Simulation summary

## LaYNi2C4 (No. 25), neutral antisite La on the Y sublattice (La_Y), 32 atoms per supercell, pure elements as reference
DFT (PBE) results
formation energy E_f: 0.25 eV